{"compound": "TiTaNbRu3", "space_group": "Amm2", "method": "LDA", "density of states within about 0.2 eV of the Fermi level [states/eV per atom]": 0.793}
{"compound": "C1 Hf1", "space_group": "Fm-3m", "system": "on the lattice of TaC", "method": "revPBE", "density of states within about 0.2 eV of the Fermi level [states/eV per atom]": 0.138}
{"compound": "Al1 Te4 V1", "system": "2D sheet, +1.6% biaxial strain in its plane", "method": "PBEsol", "density of states within about 0.2 eV of the Fermi level [states/eV per atom]": 0.588, "spin polarisation near the Fermi level [%]": 41.56, "largest spin moment on one atom [μB]": 0.989, "energy relative to the unstrained cell [meV/atom]": 3.987, "mean in-plane stress, positive in tension [N/m]": 1.080}
{"compound": "S2 Ta1", "space_group": "R-3m", "system": "-1.5% biaxial strain in the (0001) plane, other dimensions held", "method": "PBE+D3(BJ)", "density of states within about 0.2 eV of the Fermi level [states/eV per atom]": 0.444, "energy relative to the unstrained cell [meV/atom]": 6.059, "mean in-plane stress, positive in tension [GPa]": -3.401}
{"compound": "B1 N4 Sc2 Y1", "space_group": "I4/mmm", "method": "PBE", "density of states within about 0.2 eV of the Fermi level [states/eV per atom]": 0.033}
{"compound": "Ge3Sn", "space_group": "P-4m2", "system": "+2.4% uniaxial strain along [110]", "method": "LDA", "density of states within about 0.2 eV of the Fermi level [states/eV per atom]": 0.041, "energy relative to the unstrained cell [meV/atom]": 3.645, "uniaxial stress, positive in tension [GPa]": 1.992}
{"compound": "Fe1 Ni2 Pt2", "space_group": "Imm2", "method": "r2SCAN+rVV10", "density of states within about 0.2 eV of the Fermi level [states/eV per atom]": 0.739, "spin polarisation near the Fermi level [%]": -59.39, "largest spin moment on one atom [μB]": 3.174}
{"compound": "Au3In2Ag", "space_group": "C2/m", "method": "r2SCAN", "density of states within about 0.2 eV of the Fermi level [states/eV per atom]": 0.264}